{"compound": "gas-phase dissociative electron attachment e⁻ + CoCp(CO)(NMe3) → CoCp(NMe3)⁻ (as loosely held pieces) + CO", "method": "ωB97M-V//ωB97X-D3(BJ)", "remark": "not checked against measurements; a ground state's spin is unsure", "thermochemical reaction threshold ΔE(0 K) [eV]": 1.63}
{"compound": "the gas-phase dissociative ionization e⁻ + VH(vinyl)3 → V(vinyl)3 + H⁺ + 2 e⁻", "method": "PBE0-D3(BJ)//ωB97X-D3(BJ)", "remark": "not checked against measurements", "thermochemical reaction threshold ΔE(0 K) [eV]": 15.49}
{"compound": "gas-phase dissociative ionization SiF3(hmds) + e⁻ → SiF3 + hmds⁺ (rearranged) + 2 e⁻", "system": "hmds: bis(trimethylsilyl)amido", "method": "ωB97M-V//ωB97X-D3(BJ)", "remark": "not checked against measurements", "thermochemical reaction threshold ΔE(0 K) [eV]": 11.01}
{"compound": "gas-phase ion-pair formation e⁻ + Me2S2 → SMe⁺ (rearranged) + SMe⁻ + e⁻", "system": "parent molecule: dimethyl disulfide", "method": "ωB97M-V//ωB97X-D3(BJ)", "remark": "not checked against measurements", "thermochemical reaction threshold ΔE(0 K) [eV]": 8.79}
{"compound": "gas-phase dissociative electron attachment e⁻ + InMe2(iPr-amd) → InMe(iPr-amd)⁻ + CH3", "system": "iPr-amd: N,N'-diisopropylacetamidinato", "method": "B2GP-PLYP-D3(BJ)//ωB97X-D3(BJ)", "remark": "not checked against measurements", "thermochemical reaction threshold ΔE(0 K) [eV]": 1.50}
{"compound": "the gas-phase dissociative ionization e⁻ + TaCl2Br3 → TaClBr3⁺ + Cl + 2 e⁻", "method": "CCSD(T)//ωB97X-D3(BJ)", "remark": "not checked against measurements", "thermochemical reaction threshold ΔE(0 K) [eV]": 10.45}
{"compound": "gas-phase dissociative ionization e⁻ + SePhCl → SePh + Cl⁺ + 2 e⁻", "method": "PBE0-D3(BJ)//ωB97X-D3(BJ)", "remark": "not checked against measurements", "thermochemical reaction threshold ΔE(0 K) [eV]": 15.47}
{"compound": "the gas-phase dissociative ionization e⁻ + ScH(iPr)2 → Sc(iPr)2⁺ (rearranged) + H + 2 e⁻", "method": "B2GP-PLYP-D3(BJ)//ωB97X-D3(BJ)", "remark": "not checked against measurements", "thermochemical reaction threshold ΔE(0 K) [eV]": 7.97}
{"compound": "gas-phase ion-pair formation e⁻ + SiH2(NMe2) → SiH2⁻ + NMe2⁺ (rearranged) + e⁻", "method": "PBE0-D3(BJ)//ωB97X-D3(BJ)", "remark": "not checked against measurements", "thermochemical reaction threshold ΔE(0 K) [eV]": 7.72}
{"compound": "polar dissociation of gaseous InCl2(NiPr2) under electron impact (negative ion: InCl2⁻, positive ion: rearranged NiPr2⁺)", "method": "r2SCAN-D4//ωB97X-D3(BJ)", "remark": "not checked against measurements", "thermochemical reaction threshold ΔE(0 K) [eV]": 3.68}
{"compound": "gas-phase dissociative ionization e⁻ + TiCl3(OEt) → TiCl3 + OEt⁺ (rearranged) + 2 e⁻", "method": "CCSD(T)//ωB97X-D3(BJ)", "remark": "not checked against measurements; some of this molecule's thresholds have a large triples correction", "thermochemical reaction threshold ΔE(0 K) [eV]": 10.67}
{"compound": "gas-phase ion-pair formation e⁻ + Hf(OMe)4(thf) → Hf(OMe)3(thf)⁺ + OCH3⁻ + e⁻", "system": "thf: tetrahydrofuran", "method": "B2GP-PLYP-D3(BJ)//ωB97X-D3(BJ)", "remark": "not checked against measurements", "thermochemical reaction threshold ΔE(0 K) [eV]": 7.44}
{"compound": "gas-phase dissociative ionization e⁻ + YCl3(NMe3) → YCl2(NMe3)⁺ + Cl + 2 e⁻", "method": "r2SCAN-D4//ωB97X-D3(BJ)", "remark": "not checked against measurements", "thermochemical reaction threshold ΔE(0 K) [eV]": 11.05}
{"compound": "gas-phase ion-pair formation e⁻ + NbCl5(NMe3) → NbCl5⁻ + NMe3⁺ + e⁻", "method": "PBE0-D3(BJ)//ωB97X-D3(BJ)", "remark": "not checked against measurements", "thermochemical reaction threshold ΔE(0 K) [eV]": 5.29}
{"compound": "gas-phase ion-pair formation e⁻ + MnCp(CO)2(PF3) → MnCp(CO)(PF3)⁻ + CO⁺ + e⁻", "method": "ωB97M-V//ωB97X-D3(BJ)", "remark": "not checked against measurements; the double hybrid and the other functionals disagree", "thermochemical reaction threshold ΔE(0 K) [eV]": 14.65}
{"compound": "the gas-phase dissociative ionization e⁻ + Fe(CO)4(N2) → Fe(CO)3(N2)⁺ + CO + 2 e⁻", "method": "B2GP-PLYP-D3(BJ)//ωB97X-D3(BJ)", "remark": "this method's mean absolute error is over its lab check's limit; the double hybrid and the other functionals disagree; a ground state's spin is unsure", "thermochemical reaction threshold ΔE(0 K) [eV]": 10.17}
{"compound": "gas-phase dissociative electron attachment e⁻ + Mg(NHMe)(NEtMe) → Mg(NEtMe) + NHMe⁻", "method": "r2SCAN-D4//ωB97X-D3(BJ)", "remark": "not checked against measurements", "thermochemical reaction threshold ΔE(0 K) [eV]": 2.65}
{"compound": "gas-phase dissociative electron attachment e⁻ + Ge(hmds)2 → Ge(hmds) + hmds⁻", "system": "hmds: bis(trimethylsilyl)amido", "method": "ωB97M-V//ωB97X-D3(BJ)", "remark": "not checked against measurements", "thermochemical reaction threshold ΔE(0 K) [eV]": 1.00}
{"compound": "the gas-phase dissociative ionization e⁻ + V(NtBu)I3 → V(NtBu)I2 + I⁺ + 2 e⁻", "method": "r2SCAN-D4//ωB97X-D3(BJ)", "remark": "not checked against measurements; the double hybrid and the other functionals disagree; includes a large, rough spin-orbit shift", "thermochemical reaction threshold ΔE(0 K) [eV]": 12.86}
{"compound": "gas-phase dissociative electron attachment e⁻ + Zr(SiH3)(NMe2)3 → Zr(NMe2)3 + SiH3⁻", "method": "ωB97M-V//ωB97X-D3(BJ)", "remark": "not checked against measurements", "thermochemical reaction threshold ΔE(0 K) [eV]": 1.48}
{"compound": "polar dissociation of gaseous TeH(NiPr2) under electron impact (negative ion: TeH⁻, positive ion: rearranged NiPr2⁺)", "method": "PBE0-D3(BJ)//ωB97X-D3(BJ)", "remark": "not checked against measurements", "thermochemical reaction threshold ΔE(0 K) [eV]": 4.22}
{"compound": "gas-phase electron-impact dissociative ionization WF5(NiPr2) + e⁻ → NiPr2⁺ (rearranged) + WF5 + 2e⁻", "method": "B2GP-PLYP-D3(BJ)//ωB97X-D3(BJ)", "remark": "not checked against measurements", "thermochemical reaction threshold ΔE(0 K) [eV]": 7.92}
{"compound": "dissociative electron capture by NbF4(NCO) in the gas phase giving NbF4 + NCO⁻", "method": "CCSD(T)//ωB97X-D3(BJ)", "remark": "not checked against measurements", "thermochemical reaction threshold ΔE(0 K) [eV]": 0.30}
{"compound": "the gas-phase ion-pair formation e⁻ + SeCl(OtBu) → Se(OtBu)⁺ + Cl⁻ + e⁻", "method": "B2GP-PLYP-D3(BJ)//ωB97X-D3(BJ)", "remark": "not checked against measurements", "thermochemical reaction threshold ΔE(0 K) [eV]": 7.16}